First-principles data

compound  symmetry  theory  result
calcium magnesium phosphide CaMg2P2  P-3m1, No. 164  r²SCAN+rVV10  D_calc 2.34 g cm⁻³; E_hull (compound itself excluded from the hull) -113 meV/atom; cohesive energy of the solid 3.73 eV per atom
A15 Mo3Pt  -  r2SCAN  D_calc 12.95 g cm⁻³; E_hull (compound itself excluded from the hull) 70 meV/atom; cohesive energy of the solid 5.75 eV per atom; total DOS at the Fermi energy 0.94 per eV per atom
CuMg2IrO6  R3  r2SCAN  D_calc 6.46 g cm⁻³; E_hull (compound itself excluded from the hull) 67 meV/atom; cohesive energy of the solid 4.73 eV per atom
Zn(N3)2  C2, No. 5  r2SCAN  D_calc 2.52 g cm⁻³; E_hull (compound itself excluded from the hull) 415 meV/atom; cohesive energy of the solid 3.92 eV per atom
half-Heusler MgCuBi  -  r2SCAN  D_calc 7.66 g cm⁻³; E_hull (compound itself excluded from the hull) 29 meV/atom; cohesive energy of the solid 2.78 eV per atom; total DOS at the Fermi energy 0.15 per eV per atom
calcium palladium germanide Ca2PdGe3  P6/mmm, No. 191  r2SCAN  D_calc 5.12 g cm⁻³; E_hull (compound itself excluded from the hull) -39 meV/atom; cohesive energy of the solid 4.06 eV per atom; total DOS at the Fermi energy 0.21 per eV per atom
La6PrTe8  Fm-3m  r²SCAN+rVV10  D_calc 6.20 g cm⁻³; E_hull (compound itself excluded from the hull) 1 meV/atom; total DOS at the Fermi energy 0.53 per eV per atom
scandium indium sulfide ScInS3  R3m, No. 160  r²SCAN+rVV10  D_calc 3.65 g cm⁻³; E_hull (compound itself excluded from the hull) 50 meV/atom; cohesive energy of the solid 4.66 eV per atom
La3Ge2Cl  C2/m, No. 12  r2SCAN  D_calc 5.53 g cm⁻³; E_hull (compound itself excluded from the hull) 12 meV/atom; cohesive energy of the solid 4.87 eV per atom; total DOS at the Fermi energy 0.17 per eV per atom
lanthanum zinc oxide La2ZnO4  Pnma, No. 62  r²SCAN+rVV10  D_calc 5.68 g cm⁻³; E_hull (compound itself excluded from the hull) 56 meV/atom; cohesive energy of the solid 6.17 eV per atom
In2GeTe  I-42d, No. 122  r²SCAN+rVV10  D_calc 5.54 g cm⁻³; E_hull (compound itself excluded from the hull) 6 meV/atom; cohesive energy of the solid 3.18 eV per atom
yttrium platinum silicide Y4Pt3Si  Pmm2, No. 25  r2SCAN  D_calc 9.02 g cm⁻³; E_hull (compound itself excluded from the hull) 18 meV/atom; cohesive energy of the solid 6.00 eV per atom; total DOS at the Fermi energy 0.62 per eV per atom